Simulation summary

At the r2SCAN-D4//PBE0-D3(BJ) level, the gas-phase reaction SF → S + F (remark: not checked against measurements) shows a bond dissociation energy at 298 K (as an enthalpy) of 358.6 kJ mol⁻¹.
At the ωB97M(2)//PBE0-D3(BJ) level, the gas-phase reaction AlMe2(iPr-amd) → AlMe2 + iPr-amd (iPr-amd: N,N'-diisopropylacetamidinato) (remark: not checked against measurements) shows a bond dissociation energy at 298 K (as an enthalpy) of 514.2 kJ mol⁻¹.
At the r2SCAN-D4//PBE0-D3(BJ) level, the gas-phase reaction Si(NHtBu)(NMe2)3 → Si(NMe2)3 + NHtBu (remark: not checked against measurements) shows a bond dissociation energy at 298 K (as an enthalpy) of 399.6 kJ mol⁻¹.
At the ωB97M(2)//PBE0-D3(BJ) level, the gas-phase reaction WCp2H2 → WCpH2 + Cp (remark: not checked against measurements; far from the other functionals; a ground state's spin is unsure) shows a bond dissociation energy at 298 K (as an enthalpy) of 580.7 kJ mol⁻¹.
At the r2SCAN-D4//PBE0-D3(BJ) level, the gas-phase reaction SnH2(CO) → SnH2 + CO (remark: not checked against measurements) shows a bond dissociation energy at 298 K (as an enthalpy) of 66.1 kJ mol⁻¹.
According to CCSD(T)//PBE0-D3(BJ), the gas-phase reaction GaH2(nPr) → GaH2 + nPr (remark: not checked against measurements) has a bond dissociation energy at 298 K (as an enthalpy) of 305.3 kJ mol⁻¹.
At the CCSD(T)//PBE0-D3(BJ) level, the gas-phase reaction Cu(nacnac)(py) → Cu(nacnac) + pyridine (nacnac: N,N'-dimethyl-2,4-pentanediiminato, py: pyridine) shows a bond dissociation energy at 298 K (as an enthalpy) of 91.2 kJ mol⁻¹.
At the CCSD(T)//PBE0-D3(BJ) level, the gas-phase reaction SbCl2 → SbCl + Cl shows a bond dissociation energy at 298 K (as an enthalpy) of 303.1 kJ mol⁻¹.
At the CCSD(T)//PBE0-D3(BJ) level, the gas-phase reaction PtCl → Pt + Cl (remark: not checked against measurements; spin-orbit coupling is treated only roughly; a ground state's spin is unsure; the program warned about an electronic state) shows a bond dissociation energy at 298 K (as an enthalpy) of 277.3 kJ mol⁻¹.
According to ωB97M-V//PBE0-D3(BJ), the gas-phase reaction Sn(OtBu)2 → Sn(OtBu) + OtBu (remark: not checked against measurements) has a bond dissociation energy at 298 K (as an enthalpy) of 344.4 kJ mol⁻¹, a ΔG<sub>r</sub> at 298 K and 1 bar of 289 kJ mol⁻¹, a ΔG<sub>r</sub> at 500 K and 1 bar of 248 kJ mol⁻¹ and a ΔG<sub>r</sub> at 700 K and 1 bar of 207 kJ mol⁻¹.
According to CCSD(T)//PBE0-D3(BJ), the gas-phase reaction TaCl4(NHMe) → TaCl4 + NHMe (remark: not checked against measurements) has a bond dissociation energy at 298 K (as an enthalpy) of 336.1 kJ mol⁻¹.
At the CCSD(T)//PBE0-D3(BJ) level, the gas-phase reaction AlMe2(OSiMe3) → AlMe2 + OSiMe3 (remark: not checked against measurements) shows a bond dissociation energy at 298 K (as an enthalpy) of 578.2 kJ mol⁻¹.
According to ωB97M(2)//PBE0-D3(BJ), the gas-phase reaction Si(OMe)3(OiPr) → Si(OMe)3 + OiPr (remark: not checked against measurements) has a bond dissociation energy at 298 K (as an enthalpy) of 530.0 kJ mol⁻¹.
At the ωB97M(2)//PBE0-D3(BJ) level, the gas-phase reaction SiF(OH)3 → Si(OH)3 + F shows a bond dissociation energy at 298 K (as an enthalpy) of 680.6 kJ mol⁻¹.
At the ωB97M(2)//PBE0-D3(BJ) level, the gas-phase reaction W(OEt)5 → W(OEt)4 + OEt (remark: not checked against measurements) shows a bond dissociation energy at 298 K (as an enthalpy) of 319.2 kJ mol⁻¹.
According to ωB97M(2)//PBE0-D3(BJ), the gas-phase reaction Mg(acac)2 → Mg(acac) + acac (acac: acetylacetonato) (remark: not checked against measurements) has a bond dissociation energy at 298 K (as an enthalpy) of 515.2 kJ mol⁻¹.
According to ωB97M(2)//PBE0-D3(BJ), the gas-phase reaction ZnMe2(NH3) → ZnMe2 + NH3 (remark: not checked against measurements) has a bond dissociation energy at 298 K (as an enthalpy) of 25.8 kJ mol⁻¹.
At the ωB97M(2)//PBE0-D3(BJ) level, the gas-phase reaction SnMe(OH)3 → Sn(OH)3 + Me shows a bond dissociation energy at 298 K (as an enthalpy) of 294.6 kJ mol⁻¹.
According to CCSD(T)//PBE0-D3(BJ), the gas-phase reaction TeH(CF3) → TeH + CF3 (remark: spin-orbit coupling is treated only roughly) has a bond dissociation energy at 298 K (as an enthalpy) of 212.5 kJ mol⁻¹.
According to PBE0-D3(BJ), the gas-phase reaction RuCl → Ru + Cl (remark: not checked against measurements; spin-orbit coupling is treated only roughly) has a bond dissociation energy at 298 K (as an enthalpy) of 346.4 kJ mol⁻¹ and a molar reaction entropy Δ_rS_m at 298 K and 1 bar of 101 J/(mol K).
At the ωB97M(2)//PBE0-D3(BJ) level, the gas-phase reaction VMeCl3 → VCl3 + Me shows a bond dissociation energy at 298 K (as an enthalpy) of 189.8 kJ mol⁻¹.
At the r2SCAN-D4//PBE0-D3(BJ) level, the gas-phase reaction ZrH4 → ZrH3 + H (remark: not checked against measurements) shows a bond dissociation energy at 298 K (as an enthalpy) of 295.1 kJ mol⁻¹.
According to PBE0-D3(BJ), the gas-phase reaction BPh3 → BPh2 + Ph (remark: not checked against measurements) has a bond dissociation energy at 298 K (as an enthalpy) of 474.3 kJ mol⁻¹ and a molar reaction entropy Δ_rS_m at 298 K and 1 bar of 217 J/(mol K).
According to ωB97M-V//PBE0-D3(BJ), the gas-phase reaction WCl4(NH2)2 → WCl4(NH2) + NH2 (remark: not checked against measurements; unsure, as CCSD(T) disagrees) has a bond dissociation energy at 298 K (as an enthalpy) of 192.2 kJ mol⁻¹, a ΔG<sub>r</sub> at 298 K and 1 bar of 139 kJ mol⁻¹, a ΔG<sub>r</sub> at 500 K and 1 bar of 102 kJ mol⁻¹ and a ΔG<sub>r</sub> at 700 K and 1 bar of 66 kJ mol⁻¹.
At the ωB97M-V//PBE0-D3(BJ) level, the gas-phase reaction Ge(CF3)Cl3 → Ge(CF3)Cl2 + Cl shows a bond dissociation energy at 298 K (as an enthalpy) of 379.0 kJ mol⁻¹, a ΔG<sub>r</sub> at 298 K and 1 bar of 334 kJ mol⁻¹, a ΔG<sub>r</sub> at 500 K and 1 bar of 303 kJ mol⁻¹ and a ΔG<sub>r</sub> at 700 K and 1 bar of 272 kJ mol⁻¹.
At the ωB97M(2)//PBE0-D3(BJ) level, the gas-phase reaction GeH3(OMe) → GeH3 + OMe (remark: not checked against measurements) shows a bond dissociation energy at 298 K (as an enthalpy) of 366.7 kJ mol⁻¹.
At the ωB97M(2)//PBE0-D3(BJ) level, the gas-phase reaction Pd(triaz)2 → Pd(triaz) + triaz (triaz: 1,3-diisopropyltriazenido) (remark: not checked against measurements) shows a bond dissociation energy at 298 K (as an enthalpy) of 349.0 kJ mol⁻¹.
At the PBE0-D3(BJ) level, the gas-phase reaction GeF4(NH2Me) → GeF4 + MeNH2 (remark: not checked against measurements) shows a bond dissociation energy at 298 K (as an enthalpy) of 85.9 kJ mol⁻¹ and a molar reaction entropy Δ_rS_m at 298 K and 1 bar of 151 J/(mol K).
According to ωB97M(2)//PBE0-D3(BJ), the gas-phase reaction Ge(NMe2)(OH)3 → Ge(OH)3 + NMe2 (remark: not checked against measurements) has a bond dissociation energy at 298 K (as an enthalpy) of 327.1 kJ mol⁻¹.
According to CCSD(T)//PBE0-D3(BJ), the gas-phase reaction SeH(NEt2) → SeH + NEt2 (remark: not checked against measurements) has a bond dissociation energy at 298 K (as an enthalpy) of 202.7 kJ mol⁻¹.
According to r2SCAN-D4//PBE0-D3(BJ), the gas-phase reaction Ru(CO)4(PEt3) → Ru(CO)3(PEt3) + CO (remark: this method missed its lab check) has a bond dissociation energy at 298 K (as an enthalpy) of 160.3 kJ mol⁻¹.
According to ωB97M-V//PBE0-D3(BJ), the gas-phase reaction Zn(acnac)2 → Zn(acnac) + acnac (acnac: 4-methylamino-3-penten-2-onato) (remark: not checked against measurements) has a bond dissociation energy at 298 K (as an enthalpy) of 407.3 kJ mol⁻¹, a ΔG<sub>r</sub> at 298 K and 1 bar of 344 kJ mol⁻¹, a ΔG<sub>r</sub> at 500 K and 1 bar of 299 kJ mol⁻¹ and a ΔG<sub>r</sub> at 700 K and 1 bar of 254 kJ mol⁻¹.